Formula & Space group & Case & Functional & Volume [Å³ per atom] \\
\hline
In4GaP3Sb2 & R3m & -0.8% biaxial strain in the (11-20) plane & BLYP+D3 & 29.6 \\